First-principles data

amorphous In-Ga oxide (In:Ga = 1:2), O atom (bonded to 3 In; 3.53 Å from the defect) at an O vacancy holding one H (charge -1; as H on metal; the missing O was bonded to 3 Ga; nearest metals Ga at 1.6 Å, In at 2.2 Å, Ga at 2.3 Å, Ga at 2.9 Å and Ga at 3.4 Å) by HSE06 on r2SCAN geometries (remark: such values missed their lab check; a learned potential made the glass; metals trap two of the electrons, and in HSE06 such forms are almost never as stable as charge +1; the sign means little, as η is near 1) -> quadrupole coupling C_Q of ¹⁷O 5.61 MHz
CuAu-type In<sub>0.5</sub>Ga<sub>0.5</sub>As, palladium replacing gallium (Pd<sub>Ga</sub>), net spin 0 μB at charge +1 and 1 μB at charge 0 by HSE06 -> transition level above valence band (+1/0) 0.05 eV, transition level below conduction band (+1/0) 0.58 eV
β-Si3N4(0001) with 6.0 F and 6.0 NH per nm², Cl atom (bonded to Al; one of 3 alike) of intact adsorbed AlCl3, coverage 0.67 per nm² by r2SCAN on r2SCAN+rVV10 geometries -> Bader charge of Cl (ground state) -0.79 e, Bader charge of Cl (with the core hole, counting its charge) 0.04 e, adsorbate's gain of Bader electrons with the core hole (which overstates the charge transfer) 0.06
substitutional Mo at the Ti site 0.4 Å below the Si/Ti-terminated TiSi(210) surface, axes b < c < a by r2SCAN+rVV10 on rescaled rev-vdW-DF2 geometries (remark: the same calculation in rev-vdW-DF2 missed its lab check on pure metals) -> substitution energy (Mo taken from solid Mo, Ti returned to solid Ti) 0.77 eV, segregation energy (from the like site 5.1 Å deep, negative if this site is favored) -0.19 eV